DFT results

When the reaction Si2H6* → SiH3SiH2* + H* on Si-terminated CoSi2(111) precovered with 6.3 CH2CHCH2 per nm² (1.12 nm² cell) is calculated with RPBE//rev-vdW-DF2 (remark: not checked against measurements; the surface itself rearranges; the layer rearranges into a higher form than its reference, and a lower one may exist; the search may have missed a lower arrangement of the layer), the reaction energy with each species adsorbed separately is 1.57 eV.
When the reaction Rh(CH2CHCHCH2)(Cp)* → Rh(CH2CHCCH2)(Cp)* + H* on Rh(111) is calculated with optB88-vdW//rev-vdW-DF2 (remark: this method puts whole depositions too far uphill), the reaction energy with each species adsorbed separately is -0.59 eV.
We ran HSE06-D3(BJ)//r2SCAN+rVV10 on the reaction Sn-O-H* + Hf(NMe2)4 → Sn-O-Hf(NMe2)3* + HNMe2 (next cycle's ligand exchange; following O-H* + SnCl4 → O-SnCl3* + HCl and then O-SnCl3* + H2O → O-SnCl2(OH)* + HCl and then O-SnCl2(OH)* + H2O → O-SnCl(OH)2* + HCl and then O-SnCl(OH)2* + H2O → O-Sn(OH)3* + HCl; the grafted Sn is bonded to one O and one OH of the surface) on α-cristobalite SiO2(101) with 4.9 single silanols per nm² (1.63 nm² cell) (remark: not checked against measurements; other bonds change too) and found that its ΔE_rxn from the separated reactants to the separated products is -1.53 eV, its reaction energy to the adsorbed product state, referenced to the separated reactants, before desorption is -3.04 eV and its desorption energy of the gas-phase product is 1.51 eV.
We ran r2SCAN+rVV10//rev-vdW-DF2 on ring-opening of surface-bound cyclo[CCCCHCH] into CCHCHCC* on the aluminum/iridium-terminated (110) facet of IrAl (remark: not checked against measurements) and found that its reaction energy with each species adsorbed separately is -0.89 eV.
When the reaction MoCp2Cl2* + SiH3* → MoCp2Cl* + SiH3Cl* on Mo(110) is calculated with r2SCAN+rVV10//rev-vdW-DF2 (remark: this method puts whole depositions too far uphill), the reaction energy with each species adsorbed separately is -2.43 eV.
We ran optB88-vdW//rev-vdW-DF2 on the reaction Ti(N(CH3)2)2(NH)* → Ti(N(CH3)2)2N* + H* on N/Ti-terminated TiN(100) (remark: this method puts whole depositions too far uphill) and found that its reaction energy with each species adsorbed separately is 0.48 eV.
When the O-transfer step from adsorbed CH₃O to the Co(0001) surface, CH₃O* → CH₃* + O* is calculated with RPBE//rev-vdW-DF2 (remark: not checked against measurements), the reaction energy with each species adsorbed separately is -0.25 eV.
When SiI₂N(C(CH₃)(NCH(CH₃)₂))(CH(CH₃)₂)* decomposition to SiI₂* and iPr-amd* on NiSi(111) with Ni/Si termination (iPr-amd: N,N'-diisopropylacetamidinate) is calculated with RPBE//rev-vdW-DF2 (remark: not checked against measurements; the surface itself rearranges; a bond is so stretched that an adsorbate may be little more than its pieces), the reaction energy with each species adsorbed separately is -0.67 eV.
We ran r2SCAN+rVV10//rev-vdW-DF2 on the reaction cyclo[CH2CH2CH2CH2CH]* → cyclo[CH2CH2CH2CHCH]* + H* on W(110) (remark: not checked against measurements) and found that its reaction energy with each species adsorbed separately is -0.84 eV.
We ran optB88-vdW//rev-vdW-DF2 on loss of a C atom from COH* to the Si-terminated Mo₃Si(110) surface, leaving OH* + C* (remark: not checked against measurements) and found that its reaction energy with each species adsorbed separately is -0.47 eV.
We ran r2SCAN+rVV10 on the reaction EtOH → OEt* + H* (by O-H scission; EtOH = ethanol) on a-Al₂O₃ (7.2 OH/nm²) (1.11 nm² cell) (remark: not checked against measurements; one patch of a glass that a learned potential made; the product is barely a minimum; the slab has a lower form) and found that its E(adsorbed products) − E(separated reactants) is -0.61 eV.
We ran rev-vdW-DF2 on the reaction SiH3F* → SiH3* + F* on Si-terminated C54-TiSi2(111) (remark: not checked against measurements) and found that its reaction energy with each species adsorbed separately is 0.02 eV.
When the reaction MoF5* + Si* → MoF4* + SiF* on Si-terminated hexagonal MoSi2(10-11) is calculated with RPBE//rev-vdW-DF2 (remark: this method puts whole depositions too far uphill; the surface itself rearranges), the reaction energy with each species adsorbed separately is -0.70 eV.
We ran optB88-vdW//rev-vdW-DF2 on H loss from CH₃C(CH)CH₂* to give CH₃C(CH)CH* and H* on the N-terminated (101̄1) facet of epsilon-TaN (remark: not checked against measurements) and found that its reaction energy with each species adsorbed separately is -0.65 eV.
We ran optB88-vdW//rev-vdW-DF2 on the reaction Mo(NH2)Cl3* → Mo(NH)Cl3* + H* on Mo/N-terminated β-Mo2N(001) (remark: this method puts whole depositions too far uphill; the program warned about an electronic state) and found that its reaction energy with each species adsorbed separately is 0.06 eV.
When the reaction Ru(Cp)* + H* → Ru* + CpH* on Ru(0001) is calculated with r2SCAN+rVV10//rev-vdW-DF2 (remark: this method puts whole depositions too far uphill), the reaction energy with each species adsorbed separately is 0.68 eV.